Computed values

crystal  case  lab value  method  remark  result
Ru2B3/In2AsP (001) stack  -  -  r²SCAN with HSE06 band edges  this method failed its lab check  electron barrier 0.11 eV; hole barrier 0.65 eV
OsB2 on ZnO(10-10)  -  -  r²SCAN with HSE06 band edges  this method failed its lab check  electron barrier -0.14 eV; hole barrier 2.64 eV
Y3Ge5/InGaAs2 (110) stack  -  -  r²SCAN with HSE06 band edges  this method failed a lab check: a barrier's change between two contacts on one III–V crystal; this method failed a lab check: a barrier's change between two nitrides or other such compounds on Si or Ge  electron barrier 0.04 eV; hole barrier 0.48 eV
Immm Nb3B4 (101)/R3m InSe (0001) interface  -  -  r²SCAN+rVV10 with HSE06 band edges  this method failed a lab check: a barrier's change between two metals on one substrate  electron barrier 0.50 eV; hole barrier 0.62 eV
NiSi2 on ZnO(10-10)  -  -  r²SCAN with HSE06 band edges  this method failed its lab check  electron barrier -0.09 eV; hole barrier 2.59 eV
R-3m B13C2 (0001)/F-43m AlAs (110) interface  -  -  r²SCAN+rVV10 with HSE06 band edges  this method failed a lab check: a barrier's change between two metals on one substrate  electron barrier 0.99 eV; hole barrier 0.99 eV
a-Al0.7Sc0.3O1.29N0.14–GaN interface  -  -  r²SCAN with hybrid band edges  a learned potential made the glass; this method failed a lab check: barrier for electrons  electron barrier 2.024 eV
PdTe2/GaN (0001) stack  -  -  r²SCAN with HSE06 band edges  this method failed its lab check  electron barrier 0.16 eV; hole barrier 3.00 eV
Lu3Si5/GaP (001) stack  -  -  r²SCAN with HSE06 band edges  this method failed a lab check: a barrier's change between two contacts on one III–V crystal; this method failed a lab check: a barrier's change between two nitrides or other such compounds on Si or Ge  electron barrier 0.80 eV; hole barrier 1.44 eV
P-3m1 TiSe2(0001) on R-3m LaSb5O12(10-11)  -  -  r²SCAN+rVV10 with HSE06 band edges  this method failed a lab check: a barrier's change between two metals on one substrate  electron barrier 3.30 eV; hole barrier 1.40 eV
P63/mmc Ru(0001) on Fm-3m ZrO2(111)  -  -  r²SCAN+rVV10 with HSE06 band edges  this method failed a lab check: a barrier's change between two metals on one substrate  electron barrier 1.41 eV; hole barrier 3.58 eV
substitutional boron on the Si site at the NiSi2(111)/Si(111) interface, type-B orientation  1.95×10¹⁴ atoms/cm²  -  HSE06  the Fermi level reaches a band edge; a lone dopant may differ; an idealized interface; the same calculation in r2SCAN failed its lab check  electron barrier 1.14 eV; hole barrier 0.01 eV
TiSi2/Si (001) stack, with Te segregated at the interface  -  -  r²SCAN with HSE06 band edges  this method failed its lab check  electron barrier 0.32 eV; hole barrier 0.80 eV
Al (111) coating on SiC (11−20) (4H type)  -  Al on SiC: Schottky barrier for electrons = 1.3 eV (300 K, n-type, highest reported value)  r²SCAN+rVV10 with HSE06 band edges  -  electron barrier 1.66 eV
OsO2/AlN (000-1) stack  -  -  r²SCAN with HSE06 band edges  this method failed its lab check  electron barrier 2.40 eV; hole barrier 3.21 eV
Pb (111) coating on SrO-terminated cubic perovskite-structured SrTiO3 (001)  -  -  r²SCAN+rVV10 with HSE06 band edges  -  electron barrier 1.10 eV